Computed values

Compound; System; Method; Remark; d_SAM (top uncoated-surface atom to top adsorbate atom, excl. H) [Å]
ZrO2(-111) (monoclinic), hydroxylated, 4.5 bridging OH·nm⁻²; ordered monolayer of the silanetriol C8H20O3Si (O-H* + R-Si(OH)3 → O-Si(OH)2R* + H2O, R = octyl), 2.25 molecules/nm², 1 per cell; rev-vdW-DF2; "this kind of calculation missed its lab check; the silanes aren't cross-linked; protons moved, so the layer isn't quite the equation's product; includes a rearrangement of the surface"; 5.9
bare TiO2(110) in the rutile structure; ordered monolayer of the sulfonic acid C8H18O3S (R-SO3H → RSO3* + H*, R = octyl, H* on a surface anion), 5.23 molecules/nm², 2 per cell; rev-vdW-DF2; "this kind of calculation missed its lab check; sensitive to the slab's thickness; not every molecule is bonded to the surface; protons moved, so the layer isn't quite the equation's product"; 12.2